Calculated properties

Q: What does Meep, on r2SCAN give for YHf5N6 [C2/m]?
A: The image contrast of the mask's dense lines is 99.9 % and the mask-induced best-focus difference between two pitches is 11.1 nm.

Task: estimate the HSE06 with spin-orbit coupling where it matters, at 300 K result for CuIn2AsTe2 [I-4m2].
Answer: conduction-band DOS effective mass from HSE06 0.05 mₑ